{"formula": "polar orthorhombic ZrO₂ with Ti substituting for 6.25% of the cations", "case": "(001)-oriented film, ε = 0% (biaxial), one Zr₃₀Ti₂O₆₄ special quasirandom structure, monodomain, x1 along the long cell axis, x3 along P referenced to fluorite", "xc": "r2SCAN+rVV10", "remark": "not checked against measurements", "elastic constant C11 [GPa]": 313, "elastic constant C22 [GPa]": 367, "elastic constant C33 [GPa]": 362, "elastic constant C23 [GPa]": 109, "elastic constant C13 [GPa]": 77, "elastic constant C12 [GPa]": 110}
{"formula": "wurtzite-structure Ga₀.₇₅Sc₀.₂₅N with 12.5% of its cation sites occupied by B", "case": "zero stress, single Ga₃₀Sc₁₂B₆N₄₈ SQS, monodomain state", "xc": "DFT (LDA)", "remark": "not checked against measurements", "elastic constant C11 [GPa]": 277, "elastic constant C12 [GPa]": 141, "elastic constant C13 [GPa]": 125, "elastic constant C33 [GPa]": 248, "elastic constant C44 [GPa]": 83}
{"formula": "wurtzite AlN with La on 4.17% of the cation sites", "case": "stress-free, one quasi-random Al46La2N48 cell, single domain", "xc": "hybrid DFT (HSE06)", "remark": "not checked against measurements", "elastic constant C11 [GPa]": 370, "elastic constant C12 [GPa]": 138, "elastic constant C13 [GPa]": 110, "elastic constant C33 [GPa]": 356, "elastic constant C44 [GPa]": 109}
{"formula": "wurtzite-structure AlN with 25% of its cation sites occupied by Sc", "case": "zero stress, single Al₃₆Sc₁₂N₄₈ SQS, monodomain state", "xc": "hybrid DFT (HSE06)", "elastic constant C11 [GPa]": 335, "elastic constant C12 [GPa]": 149, "elastic constant C13 [GPa]": 130, "elastic constant C33 [GPa]": 246, "elastic constant C44 [GPa]": 109}
{"formula": "wurtzite AlN with Sc on 8.33% of the cation sites", "case": "(0001) film at +2% biaxial strain, one quasi-random Al44Sc4N48 cell, single domain", "xc": "DFT (r2SCAN)", "remark": "not checked against measurements", "elastic constant C11 [GPa]": 345, "elastic constant C12 [GPa]": 116, "elastic constant C13 [GPa]": 112, "elastic constant C33 [GPa]": 276, "elastic constant C44 [GPa]": 125}
{"formula": "Pca2_1 Hf₀.₅Zr₀.₅O₂:(Y,Sc) with 3.12% Y and 3.12% Sc on the cation sublattice and 1.56% charge-compensating V_O on the O sublattice", "case": "fully relaxed, one Hf₁₅Zr₁₅YScO₆₃ special quasirandom structure (SQS), single-domain, x_1 along the long axis and x_3 along P, with P referenced to fluorite", "xc": "DFT (LDA)", "remark": "not checked against measurements", "elastic constant C11 [GPa]": 397, "elastic constant C22 [GPa]": 394, "elastic constant C33 [GPa]": 385, "elastic constant C23 [GPa]": 137, "elastic constant C13 [GPa]": 133, "elastic constant C12 [GPa]": 166}
{"formula": "Y-doped wurtzite AlN (8.33% of cations replaced), dopants in full columns along [0001]", "case": "relaxed lattice, Al₄₄Y₄N₄₈ simulation cell, single ferroelectric domain", "xc": "DFT (PBEsol)", "remark": "not checked against measurements", "elastic constant C11 [GPa]": 337, "elastic constant C12 [GPa]": 138, "elastic constant C13 [GPa]": 109, "elastic constant C33 [GPa]": 325, "elastic constant C44 [GPa]": 99}
{"formula": "wurtzite-structure GaN with 4.17% of its cation sites occupied by B", "case": "(0001) film, biaxial strain ε = -3%, one Ga₄₆B₂N₄₈ quasirandom cell, no domain walls", "xc": "DFT (r2SCAN)", "remark": "not checked against measurements", "elastic constant C11 [GPa]": 426, "elastic constant C12 [GPa]": 182, "elastic constant C13 [GPa]": 111, "elastic constant C33 [GPa]": 473, "elastic constant C44 [GPa]": 95}
{"formula": "ZrO₂ (polar orthorhombic, No. 29) doped with Sr and Mo on 6.25% and 6.25% of the cation sites respectively", "case": "fully relaxed, one Zr₂₈Sr₂Mo₂O₆₄ special quasirandom structure (SQS), single-domain, x_1 along the long axis and x_3 along P, with P referenced to fluorite", "xc": "DFT (r2SCAN)", "remark": "not checked against measurements; the polar phase is strongly distorted", "elastic constant C11 [GPa]": 189, "elastic constant C22 [GPa]": 277, "elastic constant C33 [GPa]": 306, "elastic constant C23 [GPa]": 69, "elastic constant C13 [GPa]": 32, "elastic constant C12 [GPa]": 42}
{"formula": "wurtzite GaN with Mg on 12.5% of the cation sites and Zr on 12.5% of the cation sites", "case": "stress-free, one quasi-random Ga36Mg6Zr6N48 cell, single domain", "xc": "DFT (PBEsol)", "remark": "not checked against measurements", "elastic constant C11 [GPa]": 284, "elastic constant C12 [GPa]": 129, "elastic constant C13 [GPa]": 107, "elastic constant C33 [GPa]": 250, "elastic constant C44 [GPa]": 76}
{"formula": "wurtzite GaN with 16.7% Sc on the cation sublattice, the Sc atoms occupying only every other basal plane", "case": "relaxed lattice, Ga₄₀Sc₈N₄₈ simulation cell, single ferroelectric domain", "xc": "DFT (PBEsol)", "remark": "not checked against measurements", "elastic constant C11 [GPa]": 303, "elastic constant C12 [GPa]": 129, "elastic constant C13 [GPa]": 108, "elastic constant C33 [GPa]": 305, "elastic constant C44 [GPa]": 76}
{"formula": "wurtzite-structure AlN containing 4.17 at.% gallium and 4.17 at.% lutetium relative to total cations", "case": "zero stress, single Al₄₄Ga₂Lu₂N₄₈ SQS, monodomain state", "xc": "hybrid DFT (HSE06)", "remark": "not checked against measurements", "elastic constant C11 [GPa]": 382, "elastic constant C12 [GPa]": 141, "elastic constant C13 [GPa]": 114, "elastic constant C33 [GPa]": 356, "elastic constant C44 [GPa]": 115}
{"formula": "polar orthorhombic (Pca21) HfO2 with Al on 6.25% of the cation sites and compensating vacancies on 1.56% of the O sites, with the dopants filling adjacent cation planes in turn, normal to the polar phase's b axis", "case": "stress-free, Hf30Al2O63 cell, single domain, axis 1 the long one and 3 along the polarization as counted from fluorite", "xc": "r2SCAN+rVV10", "remark": "not checked against measurements", "elastic constant C11 [GPa]": 333, "elastic constant C22 [GPa]": 402, "elastic constant C33 [GPa]": 402, "elastic constant C23 [GPa]": 129, "elastic constant C13 [GPa]": 94, "elastic constant C12 [GPa]": 132}
{"formula": "In-doped polar orthorhombic HfO₂ (Pca2₁) with In on 6.25% of cation sites and charge-compensating vacancies on 1.56% of O sites", "case": "(001)-oriented film, ε = 0% (biaxial), one Hf₃₀In₂O₆₃ special quasirandom structure, monodomain, x1 along the long cell axis, x3 along P referenced to fluorite", "xc": "DFT (LDA)", "remark": "not checked against measurements", "elastic constant C11 [GPa]": 409, "elastic constant C22 [GPa]": 405, "elastic constant C33 [GPa]": 402, "elastic constant C23 [GPa]": 141, "elastic constant C13 [GPa]": 135, "elastic constant C12 [GPa]": 169}
{"formula": "wurtzite-structure GaN with 16.7% of its cation sites occupied by Gd", "case": "zero stress, single Ga₄₀Gd₈N₄₈ SQS, monodomain state", "xc": "DFT (PBEsol)", "remark": "not checked against measurements", "elastic constant C11 [GPa]": 269, "elastic constant C12 [GPa]": 125, "elastic constant C13 [GPa]": 108, "elastic constant C33 [GPa]": 271, "elastic constant C44 [GPa]": 70}
{"formula": "wurtzite Al0.83Sc0.17N with O on 6.25% of the anion sites and compensating vacancies on 2.08% of the cation sites", "case": "stress-free, one quasi-random Al39Sc8N45O3 cell, single domain", "xc": "DFT (LDA)", "remark": "not checked against measurements", "elastic constant C11 [GPa]": 331, "elastic constant C12 [GPa]": 146, "elastic constant C13 [GPa]": 127, "elastic constant C33 [GPa]": 250, "elastic constant C44 [GPa]": 102}
{"formula": "ZrO₂ (polar orthorhombic, No. 29) doped with Sc and Ta on 12.5% and 12.5% of the cation sites respectively", "case": "fully relaxed, one Zr₂₄Sc₄Ta₄O₆₄ special quasirandom structure (SQS), single-domain, x_1 along the long axis and x_3 along P, with P referenced to fluorite", "xc": "DFT (r2SCAN)", "remark": "not checked against measurements", "elastic constant C11 [GPa]": 324, "elastic constant C22 [GPa]": 379, "elastic constant C33 [GPa]": 373, "elastic constant C23 [GPa]": 121, "elastic constant C13 [GPa]": 88, "elastic constant C12 [GPa]": 121}
{"formula": "polar o-phase HfO₂ with Zr replacing 50% of the cations plane by plane, in adjacent cation planes normal to its b axis", "case": "stress-free Hf₁₆Zr₁₆O₆₄ cell, monodomain, 1 = long axis, 3 = polarization direction with fluorite as the nonpolar reference", "xc": "hybrid DFT (HSE06)", "remark": "not checked against measurements", "elastic constant C11 [GPa]": 370, "elastic constant C22 [GPa]": 415, "elastic constant C33 [GPa]": 407, "elastic constant C23 [GPa]": 133, "elastic constant C13 [GPa]": 105, "elastic constant C12 [GPa]": 141}
{"formula": "wurtzite-structure AlN with 8.33% of its cation sites occupied by B", "case": "(0001) film, biaxial strain ε = 0%, one Al₄₄B₄N₄₈ quasirandom cell, no domain walls", "xc": "DFT (LDA)", "remark": "not checked against measurements", "elastic constant C11 [GPa]": 414, "elastic constant C12 [GPa]": 148, "elastic constant C13 [GPa]": 118, "elastic constant C33 [GPa]": 385, "elastic constant C44 [GPa]": 122}
{"formula": "polar orthorhombic (space group No. 29) Hf₀.₅Zr₀.₅O₂ with Al on 6.25% of cation sites, compensating V_O on 1.56% and uncompensated V_O on 1.56% of O sites", "case": "fully relaxed, one Hf₁₅Zr₁₅Al₂O₆₂ special quasirandom structure (SQS), single-domain, x_1 along the long axis and x_3 along P, with P referenced to fluorite", "xc": "r2SCAN+rVV10", "remark": "not checked against measurements", "elastic constant C11 [GPa]": 332, "elastic constant C22 [GPa]": 386, "elastic constant C33 [GPa]": 382, "elastic constant C23 [GPa]": 129, "elastic constant C13 [GPa]": 96, "elastic constant C12 [GPa]": 134}
{"formula": "substoichiometric polar Pca2_1 HfO₂ with uncompensated oxygen vacancies occupying 1.56% of the O sublattice", "case": "0% biaxially strained single-domain (001) film, Hf₃₂O₆₃ cell, axes 1 and 3 along the long axis and the fluorite-referenced polarization, respectively", "xc": "DFT (PBEsol)", "remark": "not checked against measurements", "elastic constant C11 [GPa]": 391, "elastic constant C22 [GPa]": 392, "elastic constant C33 [GPa]": 375, "elastic constant C23 [GPa]": 128, "elastic constant C13 [GPa]": 119, "elastic constant C12 [GPa]": 155}
{"formula": "wurtzite-structure AlN containing 25 at.% beryllium and 25 at.% germanium relative to total cations", "case": "zero stress, single Al₂₄Be₁₂Ge₁₂N₄₈ SQS, monodomain state", "xc": "DFT (LDA)", "remark": "not checked against measurements", "elastic constant C11 [GPa]": 386, "elastic constant C12 [GPa]": 127, "elastic constant C13 [GPa]": 99, "elastic constant C33 [GPa]": 397, "elastic constant C44 [GPa]": 113}
{"formula": "polar orthorhombic (Pca21) Hf0.5Zr0.5O2 with Mg on 3.12% of the cation sites and compensating vacancies on 1.56% of the O sites", "case": "(001) film at +1% biaxial strain, one quasi-random Zr16Hf15MgO63 cell, single domain, axis 1 the long one and 3 along the polarization as counted from fluorite", "xc": "DFT (LDA)", "remark": "not checked against measurements", "elastic constant C11 [GPa]": 356, "elastic constant C22 [GPa]": 383, "elastic constant C33 [GPa]": 369, "elastic constant C23 [GPa]": 125, "elastic constant C13 [GPa]": 114, "elastic constant C12 [GPa]": 134}
{"formula": "wurtzite-structure Al₀.₇₅Sc₀.₂₅N with 16.7% of its cation sites occupied by La", "case": "(0001) film, biaxial strain ε = +1%, one Al₂₈Sc₁₂La₈N₄₈ quasirandom cell, no domain walls", "xc": "DFT (PBEsol)", "remark": "not checked against measurements", "elastic constant C11 [GPa]": 207, "elastic constant C12 [GPa]": 122, "elastic constant C13 [GPa]": 112, "elastic constant C33 [GPa]": 179, "elastic constant C44 [GPa]": 67}
{"formula": "Pca2_1 ZrO₂:(Ga,Sc) with 6.25% Ga and 6.25% Sc on the cation sublattice and 3.12% charge-compensating V_O on the O sublattice", "case": "fully relaxed, one Zr₂₈Ga₂Sc₂O₆₂ special quasirandom structure (SQS), single-domain, x_1 along the long axis and x_3 along P, with P referenced to fluorite", "xc": "DFT (LDA)", "remark": "not checked against measurements; the polar phase is strongly distorted", "elastic constant C11 [GPa]": 321, "elastic constant C22 [GPa]": 327, "elastic constant C33 [GPa]": 344, "elastic constant C23 [GPa]": 99, "elastic constant C13 [GPa]": 105, "elastic constant C12 [GPa]": 129}
{"formula": "wurtzite-structure AlN with 8.33% of its cation sites occupied by B", "case": "zero stress, single Al₄₄B₄N₄₈ SQS, monodomain state", "xc": "hybrid DFT (HSE06)", "remark": "not checked against measurements", "elastic constant C11 [GPa]": 424, "elastic constant C12 [GPa]": 145, "elastic constant C13 [GPa]": 115, "elastic constant C33 [GPa]": 394, "elastic constant C44 [GPa]": 129}
{"formula": "polar orthorhombic (Pca21) HfO2 with Al on 6.25% of the cation sites and Ta on 6.25% of the cation sites", "case": "(001) film at 0% biaxial strain, one quasi-random Hf28Al2Ta2O64 cell, single domain, axis 1 the long one and 3 along the polarization as counted from fluorite", "xc": "r2SCAN+rVV10", "remark": "not checked against measurements", "elastic constant C11 [GPa]": 352, "elastic constant C22 [GPa]": 405, "elastic constant C33 [GPa]": 407, "elastic constant C23 [GPa]": 134, "elastic constant C13 [GPa]": 101, "elastic constant C12 [GPa]": 132}
{"formula": "ZrO₂ (polar orthorhombic, No. 29) doped with Y and Ta on 6.25% and 6.25% of the cation sites respectively", "case": "fully relaxed, one Zr₂₈Y₂Ta₂O₆₄ special quasirandom structure (SQS), single-domain, x_1 along the long axis and x_3 along P, with P referenced to fluorite", "xc": "DFT (r2SCAN)", "remark": "not checked against measurements", "elastic constant C11 [GPa]": 340, "elastic constant C22 [GPa]": 381, "elastic constant C33 [GPa]": 372, "elastic constant C23 [GPa]": 124, "elastic constant C13 [GPa]": 100, "elastic constant C12 [GPa]": 131}
{"formula": "wurtzite-structure Ga₀.₇₅Sc₀.₂₅N with 4.17% of its cation sites occupied by Lu", "case": "zero stress, single Ga₃₄Sc₁₂Lu₂N₄₈ SQS, monodomain state", "xc": "DFT (PBEsol)", "remark": "not checked against measurements", "elastic constant C11 [GPa]": 276, "elastic constant C12 [GPa]": 135, "elastic constant C13 [GPa]": 117, "elastic constant C33 [GPa]": 236, "elastic constant C44 [GPa]": 73}
{"formula": "wurtzite-structure GaN with 8.33% of its cation sites occupied by In", "case": "(0001) film, biaxial strain ε = 0%, one Ga₄₄In₄N₄₈ quasirandom cell, no domain walls", "xc": "r2SCAN+rVV10", "remark": "not checked against measurements", "elastic constant C11 [GPa]": 348, "elastic constant C12 [GPa]": 135, "elastic constant C13 [GPa]": 99, "elastic constant C33 [GPa]": 382, "elastic constant C44 [GPa]": 91}
{"formula": "Gd-doped polar orthorhombic Hf₀.₅Zr₀.₅O₂ (Pca2₁) with Gd on 6.25% of cation sites and charge-compensating vacancies on 1.56% of O sites", "case": "fully relaxed, one Hf₁₅Zr₁₅Gd₂O₆₃ special quasirandom structure (SQS), single-domain, x_1 along the long axis and x_3 along P, with P referenced to fluorite", "xc": "hybrid DFT (HSE06)", "remark": "not checked against measurements", "elastic constant C11 [GPa]": 344, "elastic constant C22 [GPa]": 390, "elastic constant C33 [GPa]": 388, "elastic constant C23 [GPa]": 127, "elastic constant C13 [GPa]": 103, "elastic constant C12 [GPa]": 135}
{"formula": "wurtzite-structure GaN containing 16.7 at.% calcium and 16.7 at.% hafnium relative to total cations", "case": "zero stress, single Ga₃₂Ca₈Hf₈N₄₈ SQS, monodomain state", "xc": "DFT (r2SCAN)", "remark": "not checked against measurements", "elastic constant C11 [GPa]": 246, "elastic constant C12 [GPa]": 121, "elastic constant C13 [GPa]": 108, "elastic constant C33 [GPa]": 221, "elastic constant C44 [GPa]": 67}